DFT results

Q: What does rev-vdW-DF2 give for cleavage of hydrogen from surface-bound CH3C(CH2)CH3, with CH3C(CH2)CH2 and H both staying adsorbed, on Ni2Al3(10-11) terminated by aluminum (remark: not checked against measurements)?
A: The ΔEr (each adsorbed species calculated separately) is -0.11 eV.

Task: estimate the rev-vdW-DF2 result for Mo(N(CH3)2)4(NH2)* ⟶ Mo(N(CH3)2)4* + NH2* at the Mo/N-terminated β-phase Mo2N(001) surface.
Answer: d(Mo–N) at the transition state for the bond being cleaved 3.42 Å, imaginary frequency of the transition state (magnitude, rigid slab) 75 1/cm, q_ads(TS), net Bader charge -1.19 e and ZPE difference between transition state and initial state -0.07 eV

Q: What does PBEsol give for amorphous Ni72Al18C10 (melt-quenched, begun with parallel moments) (remark: some light atoms bonded to each other; a learned potential made the glass)?
A: The mean magnitude of the local magnetic moments is 0.00 Bohr magnetons and the maximum atomic magnetic moment magnitude is 0.00 Bohr magnetons.

Task: estimate the r2SCAN-D4//ωB97X-D3(BJ) result for the pre-reaction complex of the gas-phase silylation ScBr3 + Si2Cl6 → Sc(SiCl3)Br2 + SiBrCl3 (spin singlet) (remark: not checked against measurements).
Answer: ΔH_298 with respect to the isolated reactants -52.2 kJ mol⁻¹

Task: estimate the HSE06 result for the point defect Rh_Ga in As1 Ga1 (minimum-energy configuration at every charge state) (remark: the spin is unsure).
Answer: E(0/−1) - E_VBM 0.64 eV, pressure coefficient of the (0/-1) transition level relative to the valence band maximum 14 meV/GPa and pressure coefficient of EC − ε(0/-1) 103 meV/GPa

Q: What does r2SCAN+rVV10 give for I/Si(111), coverage 1.3 I nm⁻², adsorbed on the clean 2×2 adatom/rest-atom reconstruction (surface area of 1.53 nm² per cell) (remark: a rebuilt layer, which a real surface needn't reach)?
A: The mean QTAIM (Bader) atomic charge in the starting surface, surface Si subsequently bonded to 1 added I is 0.11 e, the mean net atomic charge (Bader) after modification, surface Si with 1 added I neighbors is 0.36 e, the mean d(Si–Si) of intact back bonds, pre-modification, surface Si receiving 1 added I is 2.376 Å and the mean d(Si–Si) of intact back bonds, post-modification, surface Si with 1 added I is 2.371 Å.

Q: What does HSE06 give for near-interfacial Si-site C in the Al2O3/4H-SiC(0001) system (3.4 Å into the 4H-SiC from interface 1, the Si face, (0001), of 4H-SiC against Al2O3, at a site bonded to 4 C, Fermi level at the VBM of 4H-SiC, against graphite and Si) (remark: one site in one model; not checked against measurements)?
A: The E_f (q = +1) is 4.26 eV, the E_f (q = 0) is 3.94 eV, the E_f (q = -1) is 7.58 eV and the E_f (q = -2) is 10.73 eV.

Q: What does RPBE at r2SCAN's lattice give for B on Ga's site next to a vacancy of Ga in wurtzite GaN (P63mc) (charge 0, C1 symmetry) (remark: the ground state's spin is unsure)?
A: The average B–N bond length over 3 bonds to the defect B is 1.625 Å.

Task: estimate the r2SCAN+rVV10 result for the short-circuited W(110)/Pca2_1-ZrO2(001)/W(110) heterostructure (8 cation planes thick, bcc W strained to fit the film, abrupt single-domain model, polarization counted from cubic fluorite, with 1/2 O removed and 1/2 F added for each outermost cation at its top interface, polarized away from the top interface, planes counted from the interface that the polarization points away from) (remark: not checked against measurements).
Answer: mean Bader charge per cation in cation plane 7 2.67 e and mean Bader charge per cation in cation plane 8 2.28 e

Task: estimate the r2SCAN on HSE06 geometries result for the (B_Si + Cl_C) complex in 4H-SiC (4H polytype, charge -1, spin 1/2, on the hexagonal site of C and the quasi-cubic site of Si, about C1 symmetry, nucleus: B with 3 C at 1.65 Å, part of the defect, 3.91 Å from the atom with the most spin).
Answer: ¹¹B nuclear quadrupole coupling eQV_zz/h 3.89 MHz and site spin magnetisation (Voronoi-cell integration) 0.003 electrons

Q: What does LAK on r2SCAN geometries give for cubic ZnS (F-43m) with a 1.56% Al fraction on the Zn sublattice (4.0×10²⁰ cm⁻³) (periodic dopants in charge state q = 0, undoped lattice parameters from r2SCAN, w/o SOC) (remark: not checked against measurements)?
A: The EF − EC is 0.673 eV.

Task: estimate the r²SCAN result for the (Sr_Hf + V_O) complex in baddeleyite-type HfO2 (O site, CN = 3 (Hf), d_avg = 2.08 Å, M = 1 μB (q = +1), 0 μB (q = 0)) (remark: one charge is never the lowest (negative U); one charge would lose its carrier to a band; the host also self-traps holes; from an extrapolated curve; such barriers missed their lab check, and real ones can be far lower).
Answer: classical barrier for hole capture at charge state 0 (configuration-coordinate diagram) 0.23 eV and Marcus barrier for hole capture in charge state 0 0.27 eV

Q: What does HISS give for a Si dangling bond (backed by two Si and one Ge) with added H near the interface of nitrided SiO2 on Si0.75Ge0.25(110) strained to Si (0.7 Å deep in Si0.75Ge0.25, measured from interface 1) (remark: one site in one model; a lower structure may be missing; the same calculation in HSE06 missed its lab check)?
A: The reaction energy ΔE of passivation by atom exchange with H2 molecules, for a Fermi level in the middle of the Si0.75Ge0.25 band gap (ΔE < 0 if exothermic) is -1.23 eV.

Task: estimate the r²SCAN result for an O atom (bonded to 3 Ga; 3.12 Å from the defect) at interstitial H (charge -1; as H on metal; nearest metals Ga at 1.5 Å, Ga at 2.4 Å, Ga at 3.1 Å, Ga at 3.2 Å and Ga at 3.3 Å) in Ga2O3 (amorphous) (remark: such values missed their lab check; a learned potential made the glass; usually not the lowest form at this charge).
Answer: nuclear quadrupole coupling constant C_Q of ¹⁷O 5.30 MHz and EFG asymmetry parameter η 0.43

Task: estimate the r2SCAN+rVV10 result for a surface Ti atom (bonded to 5 O, and to O of the adsorbate; 0.7 Å below the adsorbate-free surface's top heavy atom) beside intact adsorbed EtOH on clean anatase-TiO2(101) slab (coverage = 0.86/nm2).
Answer: minimum Ti–O bond length 1.82 Å, Ti-O bond length (max) 2.07 Å and surface–adsorbate Ti–O bond length 2.21 Å

Task: estimate the ωB97X-D3(BJ) result for the gas-phase ligand exchange AlHF2 + AlH3 → 2 AlH2F.
Answer: bond length r(Al–F) (reactant 1, reacting bond) 1.65 Å, first-reactant Mayer bond order for the Al–F bond that undergoes reaction 1.11, net charge on the Al atom in reactant 1 by Hirshfeld partitioning 0.72 e, d(Al–H) of the reacting bond in the second reactant 1.59 Å, Mayer bond order (MBO) of the reactive Al–H bond in the second reactant 0.95 and Hirshfeld partial charge on the Al atom of the second reactant 0.49 e

Q: What does r2SCAN+rVV10 give for aniline adsorbed on chlorinated α-Al2O3(0001), with 5.1 terminal Cl and 5.1 bridging OH per nm² (coverage 0.73 per nm², intact) (remark: distant slab atoms move, so it may depend on the cell's size; at best metastable, as a reacted form is lower in r2SCAN+rVV10)?
A: The shortest N_ads–Al_surf bond distance is 2.04 Å, the min. d(H···O), H-bond with the adsorbed molecule's N-H as the donor is 2.29 Å, the largest change in C-N bond length on adsorption is 0.073 Å, the largest change in N-H bond length on adsorption is 0.016 Å and the largest-magnitude change in C-C bond length on adsorption (signed) is -0.015 Å.

Task: estimate the PBEsol on HSE06 geometries result for the point defect Mn_Al in Al1 N1 (charge -1, spin 5/2, about C3v symmetry, nucleus: Mn with 4 N at 2.06 to 2.08 Å, part of the defect and with the most spin) (remark: transition-metal guests' couplings missed their lab check; the orbital term is left out, and may be large).
Answer: ⁵⁵Mn Fermi contact parameter -87.3 MHz and dipolar part T of the ⁵⁵Mn hyperfine interaction (A∥ = a_iso + 2T) 0.35 MHz

Task: estimate the r²SCAN result for 4H-SiC (space group P6₃mc) in which Se replaces 6.25% of the Si atoms (3.0×10²¹ cm⁻³) (periodic array of neutral dopants, site beside 4 C (quasi-cubic), at the undoped r2SCAN lattice, second-lowest competing form, moved to the site beside 4 C (hexagonal), site symmetry 3m) (remark: not checked against measurements).
Answer: energy relative to the preferred form with site symmetry m 0.34 eV, mean bond distance between the selenium atom and its first neighbours 2.077 Å, shortest bond length around Se 2.026 Å, d_max(Se–NN) 2.229 Å and displacement of the Se atom from its ideal lattice site 0.06 Å

Q: What does LAK on r2SCAN geometries give for an O atom (bonded to 2 Ga and 1 Zn; 2.91 Å from the defect) at interstitial H (charge -1; as H on metal; nearest metals Zn at 1.6 Å, Zn at 1.7 Å, Zn at 2.8 Å, Zn at 3.1 Å and Zn at 3.2 Å) in a-Ga-Zn-O (cation ratio Ga:Zn = 1:5) (remark: such values missed their lab check; a learned potential made the glass; usually not the lowest form at this charge; includes a lasting rearrangement of the glass)?
A: The nuclear quadrupole coupling constant C_Q of ¹⁷O is 4.54 MHz.

Task: estimate the rev-vdW-DF2 on r2SCAN+rVV10 geometries result for the reaction Ge-S + H2 → Ge-H + H-S of one molecule with one Ge-S bond in amorphous GeS2 (at the bond with the lowest transition state found) (remark: barely checked against measurements; a learned potential made the glass; probably about 0.2 eV too low, to judge by coupled cluster on molecules; a higher saddle may lie on the way).
Answer: barrier to reaction from the molecule's energetically most favourable state beside the bond 0.66 eV

Q: What does ωB97M-V/SMD//B3LYP-D4 with no outer waters give for the aqueous conversion of [Sn(C2H4NO2)2(OH)2] (distorted octahedral, singlet, ligand bound by 2 amine N and 2 carboxyl O) to [Sn(C2H4NO2)(C2H5NO2)(OH)3] (octahedral, singlet, ligand bound by 1 amine N and 2 carboxyl O, protonated at amine N) (balanced by liquid water; ligand, in any protonation state: glycinate) (remark: not checked against measurements)?
A: The ΔG° at 25 °C is 26.7 kJ mol⁻¹.

Q: What does rev-vdW-DF2//r2SCAN+rVV10 give for the removal of one surface atom as NH3(g) on amorphous Si2N2O with 1.7 NH2, 3.4 OH and 3.4 NH per nm², after adsorbing 6.8 HF per nm² (1.18 nm² cell) (remark: not checked against measurements; a rebuilt layer, which a real surface needn't reach; an upper bound; one patch of a glass that a learned potential made; the starting surface has a lower form)?
A: The energy of removal at the most favourable site found, using surface ligands where any are needed is 0.57 eV.

Q: What does RPBE on r2SCAN geometries give for vacancy-assisted lanthanum migration in C1 W1 (P-6m2) (W-site substitutional–vacancy pair, vacancy also on the W site) (remark: the same calculation in r2SCAN missed its lab check; may not be converged with the cell's size)?
A: The diffusion activation energy at constant vacancy concentration is 2.42 eV.